First-principles data

RuPdAl2 (space group P4/mmm) by r2SCAN meta-GGA → volume per atom 14 Å3/atom
tetragonal Zn₉AgRu₂ (space group P4/mmm) by r2SCAN meta-GGA → optical reflectivity R at 450 nm 50 %, optical reflectivity R at 550 nm 58 %, optical reflectivity R at 633 nm 62 %, optical reflectivity R at 650 nm 62 %
monoclinic TaZrCeN₃ (space group P2₁/m) by r2SCAN meta-GGA → Fermi-level density of states 0.31 per eV per atom
tetragonal Ni₄HfSc₃ (space group I4/mmm) by r2SCAN meta-GGA → minimum hafnium–nickel bond distance d_min 2.70 Å, minimum scandium–nickel bond distance d_min 2.70 Å
tetragonal Fe₂EuRaO₅ (space group I4/mmm) by r2SCAN+U → minimum iron–oxygen bond distance d_min 1.91 Å, minimum europium–oxygen bond distance d_min 2.50 Å, minimum radium–oxygen bond distance d_min 2.82 Å
triclinic Pd₂Mn₂Li₈O₁₁ (space group P1) by r2SCAN+U → average volume of lithium atoms by Bader partitioning 2.9 Å3, average volume of manganese atoms by Bader partitioning 7.4 Å3, average volume of palladium atoms by Bader partitioning 13.6 Å3, average volume of oxygen atoms by Bader partitioning 12.8 Å3
orthorhombic Ir₃Rh₅ (space group Pmm2) by r2SCAN meta-GGA → volume per atom 14 Å3/atom
calcite-type FeBO₃ by r2SCAN+U → calculated volume deformation potential of the minimum direct band gap -2.29 eV, d ln μ/d ln V of the magnetic moment μ 0.09, bulk modulus 190 GPa; vs expt.: bulk modulus = 223.5 GPa (trigonal, 298 K, adiabatic, Hill average of single-crystal stiffnesses, Brillouin scattering)